Crystal & Space group & Theory & Energy of formation [eV per atom] \\
\hline
Ti3W2C4N & #51 & r2SCAN & -0.88 \\